As4CdGe2Mg in I-4 by DFT-PBEsol => E_f -0.1 eV atom⁻¹
HfPd2 in I4/mmm by RPA@r2SCAN => E_f -0.8 eV atom⁻¹
CuTlTe2 in I-42d by PET-MAD-S 1.6 (machine-learned potential) => E_f -0.2 eV atom⁻¹ [expt.: CuTlTe2 (phase not stated): formation enthalpy -72.6 kJ/mol (298 K, EMF)]
Cl2Cs2F2Pb in I4/mmm by DFT-HSE06 => E_f -2.2 eV atom⁻¹
Ag2CuPSe4 in I-4 by r2SCAN+D3(BJ) => E_f -0.1 eV atom⁻¹
ScCuIn in F-43m by SevenNet-l3i5 (machine-learned potential) => E_f -0.3 eV atom⁻¹
SrAl4S7 (strontium aluminum sulfide) in C2/c by DFT-r2SCAN => E_f -1.5 eV atom⁻¹
CsNaPbF6 (cesium sodium lead fluoride) in P312 by SevenNet-l3i5 (machine-learned potential) => E_f -2.5 eV atom⁻¹
ZrAlSe (zirconium aluminum selenide) in P4/nmm by RPA@r2SCAN (remark: doubtful: it includes the strain energy of another functional's geometry) => E_f -1.0 eV atom⁻¹
BiSb3Te6 in R3m by optB88-vdW (remark: doubtful: it includes the strain energy of another functional's geometry) => E_f -0.1 eV atom⁻¹
GaSnSe3 (gallium tin selenide) in P-31m by rMS-RPBEl (remark: doubtful: it includes the strain energy of another functional's geometry) => E_f -0.2 eV atom⁻¹
YPt3P (yttrium platinum phosphide) in I4mm by MACE-MPA-0 (machine-learned potential) => E_f -1.0 eV atom⁻¹
AlGa3SSe2Te in Pm by PET-MAD-S 1.6+D3(BJ) (machine-learned potential) => E_f -0.7 eV atom⁻¹
InAl3PSb3 in R3m by DFT-HSE06 => E_f -0.3 eV atom⁻¹
Be4OS3 in P-43m by DFT-HSE06 => E_f -1.4 eV atom⁻¹
PtS3SeW in P3m1 by rVV10 => E_f -0.4 eV atom⁻¹